Simulation summary

γ-Ni31Si12, Li interstitial (Li_i) by r2SCAN (remark: with one Ni atom pushed out of its site) → insertion voltage V_ins (one Li atom added) -0.07 V, lattice volume expansion due to a single lithium interstitial 11.9 Å3